Computed values

r2SCAN run on PtIrP4 in No. 61 finished: formation energy per atom = -0.8 eV atom⁻¹
r2SCAN run on AlAg2BO4 in No. 82 finished: formation energy per atom = -1.9 eV atom⁻¹
optB86b-vdW run on InTl2 in No. 71 finished: formation energy per atom = 0.0 eV atom⁻¹
optB86b-vdW run on AuAgS2 in No. 12 finished: formation energy per atom = -0.1 eV atom⁻¹
r2SCAN run on Cu3Au-type Mn3Sb finished: formation energy per atom = -0.1 eV atom⁻¹
r2SCAN run on aluminum hydride in No. 167 finished: formation energy per atom = -0.1 eV atom⁻¹ [lab value: formation enthalpy = -12 kJ/mol (hexagonal, 298.15 K)]
r2SCAN run on Re6RuOs in Pmm2 finished: formation energy per atom = -0.1 eV atom⁻¹
r2SCAN run on In2TeO6 in P42/mnm finished: formation energy per atom = -1.6 eV atom⁻¹
r2SCAN run on Be2Si2C3 in No. 137 finished: formation energy per atom = -0.2 eV atom⁻¹
r2SCAN run on CrTiHfC3 in No. 187 finished: formation energy per atom = -0.6 eV atom⁻¹
r2SCAN run on Zr2CO in C2/c finished: formation energy per atom = -2.0 eV atom⁻¹
r2SCAN+rVV10 run on molybdenum sulfide selenide in No. 164 finished: formation energy per atom = -0.9 eV atom⁻¹
r2SCAN run on Os6Cr2C in No. 164 finished: formation energy per atom = 0.0 eV atom⁻¹
r2SCAN+rVV10 run on WTi2Zr2Ba5N10 in No. 75 finished: formation energy per atom = -1.4 eV atom⁻¹
r2SCAN+rVV10 run on Au3Ag3Ge10P12 in No. 160 finished: formation energy per atom = 0.0 eV atom⁻¹
r2SCAN run on TiSn in P63/mmc finished: formation energy per atom = -0.1 eV atom⁻¹
r2SCAN run on Fe4Ba3Li2As6 in No. 12 finished: formation energy per atom = -0.8 eV atom⁻¹
r2SCAN run on InCdMgAsSe2 in No. 160 finished: formation energy per atom = -0.8 eV atom⁻¹
r2SCAN+rVV10 run on HfBi2O4S in No. 14 finished: formation energy per atom = -2.1 eV atom⁻¹
r2SCAN run on PoO2 in P42/mmc finished: formation energy per atom = -0.7 eV atom⁻¹ [lab value: PoO2 (Fm-3m): formation enthalpy = -0.867 eV/atom (298 K)]
r2SCAN run on monoclinic calcium gallate finished: formation energy per atom = -2.5 eV atom⁻¹
r2SCAN run on Y2Cu2Ge3 in Cmcm finished: formation energy per atom = -0.7 eV atom⁻¹
r2SCAN run on Ni2CoHoB2 in No. 65 finished: formation energy per atom = -0.5 eV atom⁻¹
HSE06+D3 run on CsIBr2 in P63/mmc finished: formation energy per atom = -1.0 eV atom⁻¹